| crystal | symmetry | case | functional | remark | total EPC strength λ | mean free path l$_e$ of conduction electrons at room temperature [nm] | lab value |
|---|---|---|---|---|---|---|---|
| Mg$_2$RuCd | Imm2, orthorhombic | - | r²SCAN | - | 0.315 | 7.922 | - |
| IrPt$_3$ | Pm$\bar{3}$m, cubic | fixed IrRh$_3$ cell | GGA-PBEsol | - | 0.363 | 7.994 | - |
| WNb2Al9 | Fmmm | - | r²SCAN | - | 0.432 | 5.899 | - |
| PtPd$_3$ | Pmm2, orthorhombic | - | r²SCAN | - | 0.680 | 3.091 | - |
| LuCu$_2$ | Fd$\bar{3}$m, cubic | - | GGA-PBEsol | doubtful: differences from other cells or methods may come from unequal k-meshes, smearings or other settings | 0.901 | 2.194 | - |
| vanadium (V) | Im$\bar{3}$m, cubic | - | r²SCAN | doubtful | 1.925 | 1.331 | electron–phonon coupling constant = 0.6 (empirical, from tunnelling, Tc and specific heat) |
| Ta$_2$V$_2$CN | Pm, monoclinic | - | r²SCAN | - | 0.434 | 5.230 | - |
| NbO-type tungsten mononitride | - | - | r²SCAN | - | 0.562 | 6.463 | - |
| TaVW$_2$ | Imm2, orthorhombic | fixed TaNbW$_2$ cell | r²SCAN | - | 0.493 | 6.686 | - |
| MgZr$_3$ | Pm$\bar{3}$m, cubic | - | r²SCAN | - | 0.595 | 2.255 | - |
| IrNi | Pmmn, orthorhombic | fixed IrRh cell | r²SCAN | - | 0.375 | 3.915 | - |
| L12 NiAu$_3$ | Pm$\bar{3}$m, cubic | - | r²SCAN | - | 0.167 | 17.89 | - |
| Zr3C2 | C2/m | - | r²SCAN | - | 0.281 | 8.348 | - |
| PtPdGeSi | Pmn21 | on the lattice of PtNiGeSi | GGA-PBEsol | - | 0.274 | 11.83 | - |
| TiAg$_2$In | F$\bar{4}$3m, cubic | - | r²SCAN | - | 0.446 | 4.457 | - |
| W$_3$Ti | Pmm2, orthorhombic | fixed W$_3$Mo cell | GGA-PBEsol | - | 0.511 | 2.966 | - |
| Ir$_2$RhCu | Pmm2, orthorhombic | - | r²SCAN | - | 0.351 | 5.874 | - |
| ordered ScGa$_{0.5}$Al$_{0.5}$ | Pmma, orthorhombic | - | r²SCAN | - | 0.231 | 9.118 | - |
| WMoAl2 | Pm | - | r²SCAN | - | 0.465 | 5.929 | - |
| WMoN | P2/m, monoclinic | - | r²SCAN | - | 0.734 | 3.289 | - |
| InLiSn | F-43m | - | r²SCAN | - | 1.116 | 4.637 | - |